First-principles data

crystal; case; theory; remark; NQCC C_Q for Ga-71 [MHz]; EFG asymmetry parameter η
non-crystalline In–Ga–Zn oxide with [In]:[Ga]:[Zn] = 2:2:1; "Ga atom (neighbours O at 1.88, 1.91, 1.97 and 2.00 Å; H at 1.75 Å; nearest metal Zn at 2.71 Å; 1.75 Å from the defect) at interstitial H (charge -1; as H on metal; nearest metals Ga at 1.8 Å, Zn at 1.9 Å, In at 2.0 Å, Ga at 3.3 Å and Zn at 3.7 Å)"; r2SCAN; "such values missed their lab check; a learned potential made the glass; usually not the lowest form at this charge"; 15.7; 0.62
amorphous InGaZnO4 quenched at 270 K/ps; "Ga atom (with a share of the trapped electrons; neighbours O at 1.86, 1.87 and 1.95 Å; nearest metal Zn at 2.64 Å; 1.52 Å from the defect) at an O vacancy (charge 0; the missing O was bonded to 1 In, 2 Ga and 1 Zn; nearest metals Ga at 1.5 Å, Zn at 1.7 Å, Ga at 2.4 Å, In at 2.5 Å and In at 3.5 Å)"; r2SCAN; "such values missed their lab check; a learned potential made the glass"; 16.8; 0.23
amorphous-phase Ga2O3; "Ga atom (neighbours O at 1.87, 1.91, 1.94, 1.96 and 2.05 Å; nearest metal Ga at 2.93 Å; 2.72 Å from the defect) at interstitial H (charge +1; as a hydroxyl; nearest metals Ga at 2.4 Å, Ga at 2.5 Å, Ga at 2.5 Å, Ga at 2.7 Å and Ga at 2.8 Å)"; HSE06 on r2SCAN geometries; "such values missed their lab check; a learned potential made the glass"; -8.1; 0.86
indium gallium oxide (amorphous, 1 In per 5 Ga); "Ga atom (bonded to 4 O; 2.55 Å from the defect) at interstitial H (charge +1; as a hydroxyl; nearest metals Ga at 2.3 Å, Ga at 2.4 Å, Ga at 2.5 Å, In at 3.1 Å and In at 3.2 Å)"; r2SCAN; "such values missed their lab check; a learned potential made the glass"; -13.7; 0.80